Calculated properties

CsGaTe₂ (space group P4₂/m, tetragonal) by vdW-DF3-opt2 → ΔEf -0.65 eV per atom
NbPt₂ (space group Immm, orthorhombic) by SCAN → ΔEf -0.85 eV per atom
HfSn₂GeO₈ (space group Immm, orthorhombic) by LAK (remark: doubtful: it includes the strain energy of another functional's geometry) → ΔEf -2.40 eV per atom
AuInGe2O6 (space group R3) by r²SCAN → ΔEf -1.20 eV per atom
PbHg₄SeTe₄ (space group R3m, rhombohedral) by r²SCAN → ΔEf -0.20 eV per atom
VPd₃Cu₂ (space group P4/mmm, tetragonal) by HSE06 → ΔEf -0.22 eV per atom
Ca₃SeC₃ (space group Cmmm, orthorhombic) by GGA-PBEsol → ΔEf -0.57 eV per atom
Y₃Sb₂S (space group P3̄m1, trigonal) by GGA-PBEsol → ΔEf -1.49 eV per atom